gaseous IrI3, name: iridium triiodide
functional: r2SCAN-D4//ωB97X-D3(BJ)
remark: a ground state's spin is unsure
relative electronic energy of the triplet (singlet = 0): -0.19 eV
electronic energy of the S = 2 state with respect to the S = 0 state: -0.07 eV

gaseous BH(NMe3), name: hydrido(trimethylamine)boron
functional: r2SCAN-D4//ωB97X-D3(BJ)
remark: a ground state's spin is unsure
relative electronic energy of the triplet (singlet = 0): -0.16 eV

gaseous Mo(NH2)4, name: tetraamidomolybdenum
functional: B2GP-PLYP-D3(BJ)//ωB97X-D3(BJ)
relative electronic energy of the triplet (singlet = 0): 0.34 eV

gaseous Rh(CO)(CNMe)⁺, singlet, cation of: carbonyl(methyl isocyanide)rhodium
functional: PBE0-D3(BJ)//ωB97X-D3(BJ)
remark: a ground state's spin is unsure
relative electronic energy of the triplet (singlet = 0): 0.04 eV

gaseous RhO2⁻, singlet, anion of: rhodium dioxide
functional: r2SCAN-D4//ωB97X-D3(BJ)
relative electronic energy of the triplet (singlet = 0): 0.37 eV

gaseous HfCp(OMe), name: (cyclopentadienyl)(methoxo)hafnium
functional: r2SCAN-D4//ωB97X-D3(BJ)
relative electronic energy of the triplet (singlet = 0): 0.03 eV

gaseous ZrHF2⁻, singlet, anion of: difluorohydridozirconium
functional: r2SCAN-D4//ωB97X-D3(BJ)
relative electronic energy of the triplet (singlet = 0): 0.11 eV

gaseous Mo(C4H6)(CO), name: (butadiene)(carbonyl)molybdenum
functional: B2GP-PLYP-D3(BJ)//ωB97X-D3(BJ)
relative electronic energy of the triplet (singlet = 0): 0.41 eV